r²SCAN gives cubic TlLi<sub>2</sub>N (Fm-3m, #225) a volume of 13.6 Å³ per atom.